Pb3SnSTe3 [No. 160] / r2SCAN meta-GGA / atomic volume: 32 Å³/atom
Ag3NbS2TeSe [No. 8], -1% biaxial strain in the (001) plane / r2SCAN meta-GGA / atomic volume: 29 Å³/atom
CaSrNF [No. 160] / r2SCAN meta-GGA / atomic volume: 18 Å³/atom
Ba2Ag2In [No. 71] / DFT (PBEsol) / atomic volume: 30 Å³/atom
Sr2N2F [C2/c] / vdW-DF3-opt2 / atomic volume: 18 Å³/atom
InGaS2 [No. 160] / HSE06+D3(BJ) / atomic volume: 23 Å³/atom
Sr4Sc4In3Ga [No. 107], -1% uniaxial strain along [110] / optPBE-vdW / atomic volume: 31 Å³/atom
Ni8Sn [No. 139], +1.5% biaxial strain in the (001) plane / HSE06 hybrid DFT (remark: doubtful: it relaxed to a cell whose proportions differ from the given one's by over 8%) / atomic volume: 12 Å³/atom
Lu3SnC [No. 221] / r2SCAN meta-GGA / atomic volume: 21 Å³/atom
Ca2PbBr6 [No. 12] / r2SCAN+rVV10 / atomic volume: 33 Å³/atom
HfTiPd2W2 [No. 44] / PET-OMat-S (machine-learned potential) / atomic volume: 17 Å³/atom
CdTl2SiSe4 [No. 121] / HSE06 hybrid DFT / atomic volume: 28 Å³/atom